First-principles data

(2×1)-reconstructed Si(100) carrying one H on every dimer atom, etch step (*O)(*Si)(*SiH)SiH + HCl(g) → (*O)(*Si)SiHCl + *SiH2 (HCl breaking the Si-Si dimer bond; O inserted in one of its back bonds), periodic surface cell, 1.18 nm² in area | transition-state theory on rev-vdW-DF2//r²SCAN+rVV10 (remark: r2SCAN+rVV10 missed its lab check on barriers) | base-10 logarithm of the forward rate per unoccupied site in s⁻¹, from the gas at 1 Torr, 25 °C -15.9 | base-10 logarithm of the forward rate per unoccupied site in s⁻¹, from the gas at 1 Torr, 250 °C -7.7 | base-10 logarithm of the forward rate per unoccupied site in s⁻¹, from the gas at 1 Torr, 600 °C -3.2 | log10(k/s⁻¹) from the adsorbed state at 25 °C -10.8 | log10(k/s⁻¹) from the adsorbed state at 250 °C -0.8 | log10(k/s⁻¹) from the adsorbed state at 600 °C 4.5
amorphous SiO2 with 4.1 OH per nm², etch step (*O)3Si(OH) + H2O(g) → (*O)2Si(OH)2 + *OH (H2O breaking the Si-O back bond, with a neighbouring group of the surface as the proton's relay), at the Si that starts bonded to O at 1.59, O at 1.62, O at 1.64 and O at 1.65 Å, whose 1.65 Å bond breaks, 1.45 nm² cell | transition-state theory on HSE06-D3(BJ)//r²SCAN+rVV10 with a CCSD(T) cluster correction (remark: r2SCAN+rVV10 missed its lab check on barriers; a higher saddle may lie on the way; one patch of a glass that a learned potential made; one site of one small amorphous model; the surface is metastable, as it has a lower form) | log10 of the forward rate per vacant site (s⁻¹) from the gas at a reactant partial pressure of 1 Torr and 25 °C -16.4 | log10 of the forward rate per vacant site (s⁻¹) from the gas at a reactant partial pressure of 1 Torr and 250 °C -8.9 | log10 of the forward rate per vacant site (s⁻¹) from the gas at a reactant partial pressure of 1 Torr and 600 °C -4.7 | log10(k/s⁻¹) for barrier crossing from the adsorbed state at 25 °C -15.4 | log10(k/s⁻¹) for barrier crossing from the adsorbed state at 250 °C -3.8 | log10(k/s⁻¹) for barrier crossing from the adsorbed state at 600 °C 2.3